Simulation summary

With LDA, we obtain for Cu (copper) a density ρ of 9.613 g/cm³, an average distance from each atom to its closest neighbor of 2.495 Å, a unit-cell parameter a of 3.528 Å and an average distance from the Cu site to its 12 nearest neighbors of 2.495 Å. In experiments on it, the density is 8.9 g/cm³ (fcc) and a = 3.61 Å (fcc, 298 K). Calculations on ZnCNi3 (Pm-3m) (+2% biaxial strain in the (001) plane) with PBE yield a density ρ of 7.654 g/cm³, an average distance from each atom to its closest neighbor of 2.048 Å, a shortest bond length from Zn to its first coordination sphere of 2.675 Å and a d_max from Zn to its first coordination shell of 2.718 Å. Calculations on Be5 Pd1 (F-43m, no. 216) (+1% equibiaxial strain in (110)) with PBE yield a density ρ of 4.607 g/cm³, an average distance from each atom to its closest neighbor of 2.240 Å, a shortest bond length from Be to its first coordination sphere of 2.108 Å, a d_max from Be to its first coordination shell of 2.619 Å and a strain along the (110) plane normal of -0.371 %. Experimentally, unstrained Be5 Pd1 (phase not stated) has a density of 4.67 g/cm³ (X-ray density). With r2SCAN, we obtain for ordered In0.75Al0.25N (Pm, no. 6) a density ρ of 6.257 g/cm³, an average distance from each atom to its closest neighbor of 2.021 Å, a unit-cell parameter a of 5.556 Å, a b of 3.419 Å, a lattice constant c of 5.973 Å and a lattice angle β of the conventional cell of 90.24 degrees.